compound, case, method, remark, result
polar orthorhombic (Pca21) ZrO2 with Ca on 3.12% of the cation sites and compensating vacancies on 1.56% of the O sites, "clamped to the polar phase's (001) plane at -2% biaxial strain, in its own lowest orientation, one quasi-random Zr31CaO63 cell", HSE06 on r²SCAN+rVV10 geometries, not checked against measurements, theoretical band gap (counting any defect levels) 5.07 eV
wurtzite AlN with 16.7% Lu on the cation sublattice, "(0001) layer biaxially strained by -3%, one Al₄₀Lu₈N₄₈ quasirandom cell, no configurational averaging", HSE06 on r²SCAN+rVV10 geometries, this method missed its lab check, theoretical band gap (counting any defect levels) 5.07 eV
rutile TiO₂ with 2 Ti replaced by Y and 1 oxygen vacancy in a supercell of 8 formula units, "lowest-energy config. found, fully strained (101) epi film on IrO₂, SG P1", DD-PBE0 on r²SCAN+rVV10 geometries, not checked against measurements; the rutile cell is partly reconstructed, theoretical band gap 4.25 eV
wurtzite Ga₀.₇₅Sc₀.₂₅N with 8.33% Lu on the cation sublattice, "cell and ions relaxed to zero stress, single Ga₃₂Sc₁₂Lu₄N₄₈ SQS cell", HSE06 on r²SCAN+rVV10 geometries, this method missed its lab check, theoretical band gap (counting any defect levels) 3.56 eV
(213̄0)-oriented 180° domain wall in GaP with the wurtzite structure, "IDB*, kink density 1 per 2.5 cells, wall displacement via kink migration", r²SCAN+rVV10, not checked against measurements; small changes of the gap are unreliable, "theoretical band gap (of a single domain, on the supercell's k-mesh) 1.73 eV; theoretical band gap (with the walls, on the supercell's k-mesh) 1.74 eV; valence band edge relative to a single domain's -0.02 eV; conduction band edge relative to a single domain's -0.02 eV"
"layered hexagonal phase of Al₀.₆₇Sc₀.₃₃N with a gadolinium cation fraction of 2.08%, constrained to stay flat", "cell and ions relaxed to zero stress, single Al₃₁Sc₁₆GdN₄₈ SQS cell", r²SCAN+rVV10, the same calculation in HSE06 missed its lab check; 4f levels left out, theoretical band gap (counting any defect levels) 1.73 eV
planar-constrained hexagonal h-Al₀.₆₇Sc₀.₃₃N doped with Ti on 12.5% of cation sites and charge-balanced by 4.17% cation vacancies, "cell and ions relaxed to zero stress, single Al₂₄Sc₁₆Ti₆N₄₈ SQS cell", HSE06 on r²SCAN+rVV10 geometries, this method missed its lab check, theoretical band gap (counting any defect levels) 2.27 eV
P21/c monoclinic phase of Hf₀.₅Zr₀.₅O₂ with Y dopants at 18.8% of cation sites and charge-neutralizing O vacancies at 4.69% of sites, "cell and ions relaxed to zero stress, single Hf₁₃Zr₁₃Y₆O₆₁ SQS cell", r²SCAN+rVV10, not checked against measurements, theoretical band gap (counting any defect levels) 4.09 eV
wurtzite GaN with 16.7% Gd on the cation sublattice, "(0001) layer biaxially strained by -2%, one Ga₄₀Gd₈N₄₈ quasirandom cell, no configurational averaging", r2SCAN, the same calculation in HSE06 missed its lab check; 4f levels left out, theoretical band gap (counting any defect levels) 2.26 eV
rutile TiO₂ supercell (8 formula units) with 1 Al and 1 V substituting for Ti atoms, "lowest-energy configuration found, zero stress, space group P1", HSE06 on r²SCAN+rVV10 geometries, not checked against measurements, theoretical band gap 3.01 eV
NaCl-type AlN with 33.3% Zn and 16.7% Ta substitution on the cation sublattice, "cell and ions relaxed to zero stress, single Al₂₄Zn₁₆Ta₈N₄₈ SQS cell", HSE06 on r²SCAN+rVV10 geometries, this method missed its lab check, theoretical band gap (counting any defect levels) 2.05 eV
rocksalt-structured Al₀.₈₃Sc₀.₁₇N with substitutional Ga at a cation fraction of 16.7%, "cell and ions relaxed to zero stress, single Al₃₂Sc₈Ga₈N₄₈ SQS cell", LDA, the same calculation in HSE06 missed its lab check, theoretical band gap (counting any defect levels) 2.23 eV
NaCl-type AlN with 4.17% Mg and 4.17% Zr substitution on the cation sublattice, "cell and ions relaxed to zero stress, single Al₄₄Mg₂Zr₂N₄₈ SQS cell", r²SCAN+rVV10, the same calculation in HSE06 missed its lab check, theoretical band gap (counting any defect levels) 3.11 eV
wurtzite Al₀.₈₃Sc₀.₁₇N with 8.33% La on the cation sublattice, "0 GPa, one Al₃₆Sc₈La₄N₄₈ quasirandom supercell, lowest of the unconstrained ferroelectric switching paths found, 48 formula units", HSE06 on r²SCAN+rVV10 geometries, -, theoretical band gap (at the transition state) 3.53 eV
Ti-alloyed polar Pca2₁ HfO₂ with Ti on 6.25% of cation sites, "cell and ions relaxed to zero stress, single Hf₃₀Ti₂O₆₄ SQS cell", HSE06, not checked against measurements, theoretical band gap (counting any defect levels) 4.77 eV
wurtzite GaN with 16.7% Lu on the cation sublattice, "(0001) layer biaxially strained by +2%, one Ga₄₀Lu₈N₄₈ quasirandom cell, no configurational averaging", HSE06 on r²SCAN+rVV10 geometries, this method missed its lab check, theoretical band gap (counting any defect levels) 2.94 eV
t-Hf₀.₅Zr₀.₅O₂:Sr (P42/nmc) with 3.12% Sr on the cation sublattice and 1.56% charge-compensating V_O on the O sublattice, "in-plane lattice fixed to the polar phase's (111) plane at -3% biaxial strain, most stable orientation of this phase, one Zr₁₆Hf₁₅SrO₆₃ special quasirandom structure", HSE06 on r²SCAN+rVV10 geometries, "not checked against measurements; the tetragonal cell is distorted, and is tetragonal only on average", theoretical band gap (counting any defect levels) 5.41 eV
antiparallel bilayer of Bi2Se3 on InSe in AbbA CbAcB stacking, "stacking sequence read from the bottom up, capital letters denote anions, lattice-matched by strain", rev-vdW-DF2, not checked against measurements, theoretical band gap 0.65 eV
P21/c monoclinic phase of HfO₂ with Tb dopants at 12.5% of cation sites and charge-neutralizing O vacancies at 3.12% of sites, "cell and ions relaxed to zero stress, single Hf₂₈Tb₄O₆₂ SQS cell", PBEsol, not checked against measurements; 4f levels left out, theoretical band gap (counting any defect levels) 3.71 eV
wurtzite GaN with 8.33% Fe on the cation sublattice, "cell and ions relaxed to zero stress, single Ga₄₄Fe₄N₄₈ SQS cell", HSE06, this method missed its lab check, theoretical band gap (counting any defect levels) 2.86 eV
defect pyrochlore phase of AgTaO₃, "sp. gr. F4̄3m, zero applied stress", HSE06 on r²SCAN+rVV10 geometries, not checked against measurements; the defect-pyrochlore cell's phonons weren't tested, theoretical band gap 2.00 eV
Bi-substituted anatase TiO₂ with 2 Bi on the Ti sublattice and 1 vacancy on the O sublattice per 16 f.u., "lowest-energy configuration found, relaxed to zero stress, space group P1̄", DD-PBE0 on r²SCAN+rVV10 geometries, not checked against measurements; the anatase cell is partly reconstructed, theoretical band gap 3.06 eV
Ti-alloyed polar Pca2₁ Hf₀.₅Zr₀.₅O₂ with Ti on 12.5% of cation sites, "(111) layer biaxially strained by 0%, one Hf₁₄Zr₁₄Ti₄O₆₄ quasirandom cell, no configurational averaging", HSE06 on r²SCAN+rVV10 geometries, not checked against measurements, theoretical band gap (counting any defect levels) 4.61 eV
rocksalt-structured AlN with substitutional Cr at a cation fraction of 41.7%, "cell and ions relaxed to zero stress, single Al₂₈Cr₂₀N₄₈ SQS cell", r²SCAN+rVV10, the same calculation in HSE06 missed its lab check; an electronic state is unsure, theoretical band gap (counting any defect levels) 0.54 eV